{"formula": "a-InGaZnO (In:Ga:Zn = 3:1:2)", "case": "O atom (bonded to 1 In and 2 Ga; 3.17 Å from the defect) at an O vacancy holding two H (charge +2; as one H on metal and a hydroxyl; the missing O was bonded to 1 In and 2 Zn; nearest metals Zn at 1.9 Å, Zn at 2.0 Å, In at 2.1 Å, In at 3.3 Å and Ga at 3.4 Å)", "xc": "HSE06 on r2SCAN geometries", "remark": "such values missed their lab check; a learned potential made the glass", "oxygen-17 quadrupolar coupling C_Q [MHz]": 5.43}
{"formula": "amorphous oxide of In and Ga in the atomic ratio 1:1", "case": "O atom (bonded to 3 Ga at 1.86 to 1.91 Å), defect-free, quenched sample 8", "xc": "r²SCAN", "remark": "such values missed their lab check; a learned potential made the glass", "oxygen-17 quadrupolar coupling C_Q [MHz]": 6.48, "electric field gradient asymmetry parameter": 0.23}
{"formula": "amorphous oxide of Ga and Zn in the atomic ratio 2:1", "case": "O atom (bonded to 3 Ga and 1 Zn at 1.84 to 2.37 Å), defect-free, quenched sample 3", "xc": "HSE06 on r2SCAN geometries", "remark": "such values missed their lab check; a learned potential made the glass", "oxygen-17 quadrupolar coupling C_Q [MHz]": 5.18}
{"formula": "amorphous oxide of Ga and Zn in the atomic ratio 1:1", "case": "O atom (bonded to 1 Ga and 2 Zn; 2.87 Å from the defect) at interstitial H (charge -1; as H on metal; nearest metals Zn at 1.6 Å, Zn at 2.2 Å, Zn at 2.4 Å, Zn at 2.8 Å and Ga at 2.8 Å)", "xc": "HSE06 on r2SCAN geometries", "remark": "such values missed their lab check; a learned potential made the glass; usually not the lowest form at this charge; includes a lasting rearrangement of the glass", "oxygen-17 quadrupolar coupling C_Q [MHz]": -4.60}
{"formula": "amorphous oxide of In and Ga in the atomic ratio 1:2", "case": "O atom (bonded to 2 In and 2 Ga at 1.87 to 2.34 Å), defect-free, quenched sample 5", "xc": "r²SCAN", "remark": "such values missed their lab check; a learned potential made the glass", "oxygen-17 quadrupolar coupling C_Q [MHz]": -2.74, "electric field gradient asymmetry parameter": 0.29}
{"formula": "amorphous oxide of Ga and Zn in the atomic ratio 1:2", "case": "O atom (bonded to 1 Ga and 3 Zn; 3.37 Å from the defect) at an O vacancy (charge +2; the missing O was bonded to 4 Zn; nearest metals Zn at 2.2 Å, Zn at 2.6 Å, Zn at 2.8 Å, Ga at 3.1 Å and Zn at 3.3 Å)", "xc": "HSE06 on r2SCAN geometries", "remark": "such values missed their lab check; a learned potential made the glass; includes a lasting rearrangement of the glass", "oxygen-17 quadrupolar coupling C_Q [MHz]": -1.60}
{"formula": "amorphous oxide of In and Zn in the atomic ratio 5:1", "case": "O atom (bonded to 3 In; 3.42 Å from the defect) at interstitial H (charge -1; as a hydroxyl; nearest metals In at 2.6 Å, In at 2.6 Å, In at 2.7 Å, Zn at 2.9 Å and In at 2.9 Å)", "xc": "r²SCAN", "remark": "such values missed their lab check; a learned potential made the glass; it may ionize in a larger cell; metals trap two of the electrons, and in HSE06 such forms are almost never as stable as charge +1; includes a lasting rearrangement of the glass", "oxygen-17 quadrupolar coupling C_Q [MHz]": 3.63, "electric field gradient asymmetry parameter": 0.57}
{"formula": "amorphous oxide of In and Ga in the atomic ratio 1:5", "case": "O atom (bonded to 3 Ga at 1.81 to 1.89 Å), defect-free, quenched sample 3", "xc": "HSE06 on r2SCAN geometries", "remark": "such values missed their lab check; a learned potential made the glass", "oxygen-17 quadrupolar coupling C_Q [MHz]": 5.97}
{"formula": "a-InGaZnO (In:Ga:Zn = 1:1:4)", "case": "O atom (bonded to 1 Ga and 3 Zn; 2.41 Å from the defect) at an O vacancy (charge 0; the missing O was bonded to 2 In and 2 Zn; nearest metals In at 1.5 Å, Zn at 1.8 Å, Zn at 2.2 Å, Ga at 3.0 Å and In at 3.1 Å)", "xc": "HSE06 on r2SCAN geometries", "remark": "such values missed their lab check; a learned potential made the glass", "oxygen-17 quadrupolar coupling C_Q [MHz]": 3.77}
{"formula": "amorphous In-Ga-Zn oxide (In:Ga:Zn = 5:1:6)", "case": "O atom (bonded to 3 In and 1 Zn; 3.22 Å from the defect) at an O vacancy (charge 0; the missing O was bonded to 1 In and 3 Zn; nearest metals In at 1.8 Å, Zn at 1.9 Å, Zn at 2.1 Å, Zn at 2.7 Å and Zn at 3.7 Å)", "xc": "r²SCAN", "remark": "such values missed their lab check; a learned potential made the glass", "oxygen-17 quadrupolar coupling C_Q [MHz]": 1.94, "electric field gradient asymmetry parameter": 0.63}
{"formula": "a-InGaZnO (In:Ga:Zn = 2:1:1)", "case": "O atom (bonded to 3 In and 1 Ga; 3.41 Å from the defect) at an O vacancy with one H 3.4 Å away (charge -1; as H on metal; the missing O was bonded to 3 In and 1 Zn; the metals nearest to the vacant site are Ga at 1.6 Å, In at 1.7 Å, In at 2.4 Å, Zn at 3.0 Å and In at 3.6 Å)", "xc": "r²SCAN", "remark": "such values missed their lab check; a learned potential made the glass; metals trap two of the electrons, and in HSE06 such forms are almost never as stable as charge +1", "oxygen-17 quadrupolar coupling C_Q [MHz]": 1.83, "electric field gradient asymmetry parameter": 0.46}
{"formula": "amorphous In-Ga-Zn oxide (In:Ga:Zn = 2:3:1)", "case": "O atom (bonded to 1 In and 2 Ga at 1.82 to 2.38 Å), defect-free, quenched sample 4", "xc": "HSE06 on r2SCAN geometries", "remark": "such values missed their lab check; a learned potential made the glass", "oxygen-17 quadrupolar coupling C_Q [MHz]": 5.66}
{"formula": "a-InGaZnO (In:Ga:Zn = 1:2:1)", "case": "O atom (bonded to 2 Ga and 1 Zn; 3.32 Å from the defect) at interstitial H (charge -1; as H on metal; nearest metals Ga at 1.6 Å, Ga at 2.7 Å, Ga at 2.9 Å, Zn at 3.2 Å and Zn at 3.4 Å)", "xc": "HSE06 on r2SCAN geometries", "remark": "such values missed their lab check; a learned potential made the glass; usually not the lowest form at this charge", "oxygen-17 quadrupolar coupling C_Q [MHz]": 5.50}
{"formula": "amorphous In-Ga-Zn oxide (In:Ga:Zn = 1:4:1)", "case": "O atom (bonded to 1 In and 2 Ga; 2.95 Å from the defect) at an O vacancy with one H 2.0 Å away (charge -1; as H on metal; the missing O was bonded to 1 In and 2 Ga; the metals nearest to the vacant site are Ga at 1.5 Å, In at 1.6 Å, Ga at 2.3 Å, Ga at 3.3 Å and Zn at 3.6 Å)", "xc": "r²SCAN", "remark": "such values missed their lab check; a learned potential made the glass; metals trap two of the electrons, and in HSE06 such forms are almost never as stable as charge +1", "oxygen-17 quadrupolar coupling C_Q [MHz]": 6.15, "electric field gradient asymmetry parameter": 0.44}
{"formula": "a-InGaZnO (In:Ga:Zn = 1:3:6)", "case": "O atom (bonded to 1 In, 1 Ga and 2 Zn; 3.57 Å from the defect) at an O vacancy (charge 0; the missing O was bonded to 4 Zn; nearest metals Zn at 1.6 Å, Zn at 1.8 Å, Zn at 1.9 Å, Zn at 2.6 Å and Ga at 3.5 Å)", "xc": "r²SCAN", "remark": "such values missed their lab check; a learned potential made the glass", "oxygen-17 quadrupolar coupling C_Q [MHz]": -3.62, "electric field gradient asymmetry parameter": 0.65}
{"formula": "amorphous oxide of In and Ga in the atomic ratio 3:1", "case": "O atom (bonded to 2 In and 1 Ga; 2.87 Å from the defect) at an O vacancy holding one H (charge +1; as H on metal; the missing O was bonded to 4 In; nearest metals In at 2.2 Å, In at 2.4 Å, In at 2.6 Å, In at 2.7 Å and Ga at 2.9 Å)", "xc": "HSE06 on r2SCAN geometries", "remark": "such values missed their lab check; a learned potential made the glass", "oxygen-17 quadrupolar coupling C_Q [MHz]": 6.06}
{"formula": "a-InGaZnO (In:Ga:Zn = 4:1:1)", "case": "O atom (bonded to 2 In and 1 Ga; 3.12 Å from the defect) at interstitial H (charge -1; as a hydroxyl; nearest metals Zn at 2.4 Å, In at 2.7 Å, In at 3.1 Å, Ga at 3.1 Å and Ga at 3.2 Å)", "xc": "LAK on r2SCAN geometries", "remark": "such values missed their lab check; a learned potential made the glass; it may ionize in a larger cell; metals trap two of the electrons, and in HSE06 such forms are almost never as stable as charge +1; includes a lasting rearrangement of the glass", "oxygen-17 quadrupolar coupling C_Q [MHz]": 5.63}
{"formula": "a-InGaZnO (In:Ga:Zn = 1:1:2)", "case": "O atom (bonded to 1 In, 1 Ga and 2 Zn; 3.03 Å from the defect) at interstitial H (charge -1; as H on metal; nearest metals Ga at 1.7 Å, Zn at 1.8 Å, Zn at 2.3 Å, Ga at 2.4 Å and Ga at 3.5 Å)", "xc": "HSE06 on r2SCAN geometries", "remark": "such values missed their lab check; a learned potential made the glass; usually not the lowest form at this charge", "oxygen-17 quadrupolar coupling C_Q [MHz]": 3.60}
{"formula": "InGaZnO4 (amorphous, quench rate = 270 K/ps)", "case": "O atom (bonded to 1 In, 1 Ga and 1 Zn; to 1 In, 1 Ga and 2 Zn without the defect; 3.72 Å from the defect) at interstitial H (charge +1; as a hydroxyl; nearest metals Zn at 2.3 Å, Zn at 2.5 Å, Ga at 2.7 Å, Ga at 3.0 Å and In at 3.0 Å)", "xc": "r²SCAN", "remark": "such values missed their lab check; a learned potential made the glass", "oxygen-17 quadrupolar coupling C_Q [MHz]": 3.36, "electric field gradient asymmetry parameter": 0.46}
{"formula": "amorphous Ga-Zn oxide (Ga:Zn = 1:5)", "case": "O atom (bonded to 4 Zn; 3.00 Å from the defect) at an O vacancy holding two H (charge 0; as two H on metals; the missing O was bonded to 4 Zn; nearest metals Zn at 1.6 Å, Zn at 2.1 Å, Zn at 2.1 Å, Zn at 2.7 Å and Zn at 3.5 Å)", "xc": "HSE06 on r2SCAN geometries", "remark": "such values missed their lab check; a learned potential made the glass; includes a lasting rearrangement of the glass", "oxygen-17 quadrupolar coupling C_Q [MHz]": -2.46}
{"formula": "amorphous Ga2O3 (a-Ga2O3)", "case": "O atom (bonded to 3 Ga; 1.76 Å from the defect) at an O vacancy (charge +2; the missing O was bonded to 3 Ga; nearest metals Ga at 1.8 Å, Ga at 2.5 Å, Ga at 2.5 Å, Ga at 2.5 Å and Ga at 3.1 Å)", "xc": "LAK on r2SCAN geometries", "remark": "such values missed their lab check; a learned potential made the glass; includes a lasting rearrangement of the glass", "oxygen-17 quadrupolar coupling C_Q [MHz]": 5.82}
{"formula": "amorphous In-Ga oxide (In:Ga = 2:1)", "case": "O atom (bonded to 3 In and 1 Ga; 3.42 Å from the defect) at an O vacancy holding one H (charge +1; as H on metal; the missing O was bonded to 4 In; nearest metals In at 2.1 Å, In at 2.1 Å, In at 2.4 Å, In at 2.5 Å and Ga at 3.4 Å)", "xc": "r²SCAN", "remark": "such values missed their lab check; a learned potential made the glass", "oxygen-17 quadrupolar coupling C_Q [MHz]": 3.39, "electric field gradient asymmetry parameter": 0.31}
{"formula": "amorphous In-Zn oxide (In:Zn = 2:1)", "case": "O atom (bonded to 2 In and 1 Zn; 3.88 Å from the defect) at interstitial H (charge -1; as a hydroxyl; nearest metals In at 2.4 Å, In at 2.6 Å, Zn at 2.7 Å, Zn at 2.7 Å and In at 2.8 Å)", "xc": "r²SCAN", "remark": "such values missed their lab check; a learned potential made the glass; it may ionize in a larger cell; metals trap two of the electrons, and in HSE06 such forms are almost never as stable as charge +1; the sign means little, as η is near 1", "oxygen-17 quadrupolar coupling C_Q [MHz]": -4.03, "electric field gradient asymmetry parameter": 0.99}
{"formula": "amorphous oxide of Ga and Zn in the atomic ratio 5:1", "case": "O atom (bonded to 1 Ga and 2 Zn; 3.33 Å from the defect) at an O vacancy (charge 0; the missing O was bonded to 2 Ga and 1 Zn; nearest metals Ga at 1.2 Å, Ga at 1.6 Å, Zn at 2.5 Å, Ga at 3.1 Å and Ga at 3.3 Å)", "xc": "HSE06 on r2SCAN geometries", "remark": "such values missed their lab check; a learned potential made the glass", "oxygen-17 quadrupolar coupling C_Q [MHz]": 5.19}